Calculated properties

| Compound | Space group | Case | Theory | Result |
|---|---|---|---|---|
| (10-11)-oriented GeSb2Se2Te2 surface | R-3m | film 10.6 angstroms in thickness | r²SCAN+rVV10 | electron affinity 4.43 eV |
| (001)-oriented ScPtAl surface | Pnma | film 15.0 angstroms in thickness | r2SCAN meta-GGA | density of states within about 0.2 eV of the Fermi energy 0.542 states/eV per atom |
| Cu2CrS4 | P-42m | - | r²SCAN+rVV10 | ΔE_f -0.49 eV atom⁻¹ |
| (100)-oriented Cs2GeF2Cl4 surface | I4/mmm | film 7.0 angstroms in thickness | HSE06 hybrid DFT | average nearest-neighbour interatomic distance 2.330 Å; z_max − z_min of the slab's atomic positions 6.277 Å; separation of the closest pair of atoms 1.794 Å |